Simulation summary

| Crystal | Case | Method | Remark | Ionization energy (IE) from the bulk VBM at the face with positive polarization charge [eV] | Ionization energy (IE) from the bulk VBM at the face with negative polarization charge [eV] |
|---|---|---|---|---|---|
| unsupported (101) nanosheet comprising 8 cationic layers of orthorhombic Pca21-HfO2 | polar axis c, with 3 H2O taken up on each face and 1 × (H⁺ taken off on the positive face and H⁺ added on the negative face) per 36 Å² cell | one-shot HSE06 on r2SCAN+rVV10 orbitals and geometries | this method missed its lab check; some molecules are loosely bound and turn easily; sensitive to the arrangement of H; the k-mesh can miss a band edge | 7.62 | 6.62 |